Crystal	System	Theory	Remark	Result
a free-standing (010) film of 7 cation layers cut from polar orthorhombic (Pca21) HfO2	polar axis c, bare	r²SCAN+rVV10	this method missed its lab check	percentage change from bulk in the separation of cation layers 1 and 2 (labelled from the surface whose vacuum level is higher) -3.4 %; percentage change from bulk in the separation of cation layers 2 and 3 (labelled from the surface whose vacuum level is higher) 0.2 %; percentage change from bulk in the separation of cation layers 3 and 4 (labelled from the surface whose vacuum level is higher) -0.6 %; percentage change from bulk in the separation of cation layers 4 and 5 (labelled from the surface whose vacuum level is higher) 0.1 %; percentage change from bulk in the separation of cation layers 5 and 6 (labelled from the surface whose vacuum level is higher) -2.2 %; percentage change from bulk in the separation of cation layers 6 and 7 (labelled from the surface whose vacuum level is higher) 5.1 %
unsupported 6-cation-layer (001) slab cleaved from ferroelectric o-Hf0.5Zr0.5O2 (Pca21)	polar c axis, alternating Hf and Zr planes, 1×2 supercell, 3 OH⁻ adsorbed on the positive surface and 3 H⁺ on the negative surface per 53 Å² cell	r²SCAN+rVV10	not checked against measurements	deviation of the cation interplanar spacing d_1,2 from its bulk value (planes indexed from the surface with positive polarization charge) 0.2 %; deviation of the cation interplanar spacing d_2,3 from its bulk value (planes indexed from the surface with positive polarization charge) 0.2 %; deviation of the cation interplanar spacing d_3,4 from its bulk value (planes indexed from the surface with positive polarization charge) 0.3 %; deviation of the cation interplanar spacing d_4,5 from its bulk value (planes indexed from the surface with positive polarization charge) 0.4 %; deviation of the cation interplanar spacing d_5,6 from its bulk value (planes indexed from the surface with positive polarization charge) 0.2 %
unsupported 2-cation-layer (100) slab cleaved from ferroelectric o-ZrO2 (Pca21)	c as the polar axis, lateral cell dimensions optimized, areas of the unrelaxed slab, no adsorbates	r²SCAN+rVV10	this method missed its lab check; the film left that phase as it relaxed, and what it became depends on the search	deviation of the cation interplanar spacing d_1,2 from its bulk value (planes indexed from the surface, averaged over the two film surfaces) -8.5 %